Calculated properties

In2(CN2)3 (P6322) | DFT-r2SCAN | calculated least direct gap: 2.53 eV